Calculated properties

MnTa3B4 (Pmm2, orthorhombic) by r²SCAN => D_calc 12.42 g/cm³, mean nearest-neighbour (NN) spacing 2.100 Å, a-axis lattice constant 3.103 Å, unit-cell parameter b 3.250 Å, cell parameter along the c axis 8.501 Å, average Mn-site bond length (7 nearest neighbors) 2.346 Å
HfPt6Ag (Cmmm, orthorhombic), Cmmm-ordered by r²SCAN => D_calc 19.04 g/cm³, mean nearest-neighbour (NN) spacing 2.791 Å, a-axis lattice constant 5.647 Å, unit-cell parameter b 16.91 Å, cell parameter along the c axis 7.981 Å
IrAlO4 (Pmmn, orthorhombic) by r²SCAN => D_calc 7.998 g/cm³, mean nearest-neighbour (NN) spacing 1.895 Å, a-axis lattice constant 6.265 Å, unit-cell parameter b 6.278 Å, cell parameter along the c axis 5.980 Å
Mo3TaSe4Te4 (Pm, monoclinic) by r2SCAN+rVV10 => D_calc 7.524 g/cm³, mean nearest-neighbour (NN) spacing 2.607 Å, a-axis lattice constant 5.996 Å, unit-cell parameter b 3.462 Å, cell parameter along the c axis 13.78 Å, β (conventional cell) 91.90 degrees
MoS2 (P63mc) by r2SCAN+rVV10 => D_calc 4.976 g/cm³, mean nearest-neighbour (NN) spacing 2.419 Å, a-axis lattice constant 3.207 Å, cell parameter along the c axis 11.99 Å, average Mo-site bond length (6 nearest neighbors) 2.419 Å; vs experiment: MoS2 (molybdenite, P63/mmc): density 5.06 g/cm³
SiF4 (silicon tetrafluoride) (I-43m, cubic) by HSE06+D3 => D_calc 2.166 g/cm³, mean nearest-neighbour (NN) spacing 1.564 Å; vs experiment: density 2.18 g/cm³
LuZn2SbO6 (R3) by GGA-PBEsol => D_calc 7.447 g/cm³, mean nearest-neighbour (NN) spacing 2.008 Å, a-axis lattice constant 5.312 Å, cell parameter along the c axis 14.33 Å, average Lu-site bond length (6 nearest neighbors) 2.209 Å
CuNCO (Cmcm, orthorhombic) by r2SCAN+rVV10 => D_calc 3.530 g/cm³, mean nearest-neighbour (NN) spacing 1.381 Å, a-axis lattice constant 4.003 Å, unit-cell parameter b 9.965 Å, cell parameter along the c axis 4.980 Å, average Cu-site bond length (2 nearest neighbors) 1.930 Å
Ca5Pb4Al (P4/mmm), at 0.5 GPa by r²SCAN => D_calc 6.144 g/cm³, mean nearest-neighbour (NN) spacing 3.322 Å, minimum distance from Al to its nearest neighbors 3.189 Å, longest Al–X distance (X = first-shell neighbor) 3.189 Å, ΔV/V -1.272 %
VMoSe3Te (Cm, monoclinic) by r2SCAN+D3(BJ) => D_calc 6.677 g/cm³, mean nearest-neighbour (NN) spacing 2.520 Å, a-axis lattice constant 13.62 Å, unit-cell parameter b 3.336 Å, cell parameter along the c axis 6.123 Å, β (conventional cell) 113.9 degrees
AgHg2GaTe4 (I-4, tetragonal) by GGA-PBEsol => D_calc 7.035 g/cm³, mean nearest-neighbour (NN) spacing 2.700 Å, a-axis lattice constant 6.361 Å, cell parameter along the c axis 12.71 Å, average Ag-site bond length (4 nearest neighbors) 2.725 Å
Cs2NbVS4 (P-6m2, hexagonal) by GGA-PBEsol => D_calc 5.319 g/cm³, mean nearest-neighbour (NN) spacing 2.673 Å, a-axis lattice constant 3.434 Å, cell parameter along the c axis 16.45 Å, average Cs-site bond length (6 nearest neighbors) 3.312 Å